interstitial H near the Si(110)/SiO₂ interface, depth of 1.3 Å in amorphous SiO₂ from interface 1, 2 Si neighbor(s) in charge state +1, 1 Si neighbor(s) in charge state -1; TASK (remark: one site in one model; its rebonding leaves an atom further out short of a bond; its depth differs with its charge; the same calculation in HSE06 missed its lab check); E_t − E_v (+1/-1), Si 0.52 eV
V_O near an interface of HfO₂/SiO₂/Si(110), in a-SiO₂, 1.9 Å from the Si(110)/SiO₂ interface (top Si face, interface 1), site bonded to 2 Si; TASK (remark: one site in one model; one charge is only metastable; the defect moves or rebonds away from this site; not converged with the cell's size; the same calculation in HSE06 missed its lab check); E_t − E_v (+2/0), Si -0.68 eV